r2SCAN run on cubic silicon (Fd-3m, cubic), cleavage through a sheet of interstitial Cu in the (111) plane, 1.95 Cu per nm² or 1 per 4 primitive cells of the plane, neutral cell, cut between atomic planes 2.36 Å apart (remark: not checked against measurements; may depend on the slab's thickness; less certain, as the guest may lift the face's reconstruction) finished: change in the relaxed work of separation per Cu atom (its segregation energy from the crystal to the new surface, negative if it embrittles) = -1.02 eV, relative change in the relaxed work of separation (from the pure crystal's) = -10.6 %, relaxed work of separation (both faces together) = 2.71 J/m²